Calculated properties

rosiaite-type NiSb2O6
functional: DFT (PBEsol)
lowest zone-center optical phonon frequency (negative if imaginary): 102.1 cm-1

ordered Sc0.5Al0.5N (space group P3m1)
functional: DFT (PBE)
lowest zone-center optical phonon frequency (negative if imaginary): 202.0 cm-1
average high-frequency dielectric constant: 5.878
mean long-wavelength refractive index: 2.424
linear birefringence (e-ray index minus o-ray index): -0.008

Cd1 F1 Mg1 N1 (space group P3m1), (0001) in-plane biaxial strain of +3%
functional: DFT (PBEsol)
lowest zone-center optical phonon frequency (negative if imaginary): 81.22 cm-1

Al2 N1 P1 (space group P-6m2)
functional: rVV10
lowest zone-center optical phonon frequency (negative if imaginary): -285.3 cm-1